DFT results

Within r2SCAN + harmonic transition-state theory, migration of the hydrogen interstitial in TaN (space group P-62m, no. 189) (no tunneling, direction unspecified) (remark: not checked against measurements) is found to have a diffusion isotope effect D<sub>D</sub>/D<sub>H</sub> (T = 100 °C) of 0.76, a diffusion isotope effect D<sub>D</sub>/D<sub>H</sub> (T = 400 °C) of 0.77 and a diffusion isotope effect D<sub>D</sub>/D<sub>H</sub> (T = 800 °C) of 0.75. Within RPBE + harmonic transition-state theory, migration of the hydrogen interstitial in Co (space group P6<sub>3</sub>/mmc, no. 194) (ferromagnetic, no tunneling, direction unspecified) (remark: this method missed its lab check on activation energies) is found to have a diffusion isotope effect D<sub>D</sub>/D<sub>H</sub> (T = 100 °C) of 1.19, a diffusion isotope effect D<sub>D</sub>/D<sub>H</sub> (T = 400 °C) of 0.89 and a diffusion isotope effect D<sub>D</sub>/D<sub>H</sub> (T = 800 °C) of 0.78. Within r2SCAN + harmonic transition-state theory, H migration by the interstitial mechanism in RuO2 (space group P42/mnm) (no tunneling, direction unspecified) (remark: not checked against measurements; run without spin, though r2SCAN would give the crystal moments) is found to have a diffusion isotope effect D<sub>D</sub>/D<sub>H</sub> (T = 100 °C) of 0.24, a diffusion isotope effect D<sub>D</sub>/D<sub>H</sub> (T = 400 °C) of 0.42 and a diffusion isotope effect D<sub>D</sub>/D<sub>H</sub> (T = 800 °C) of 0.55.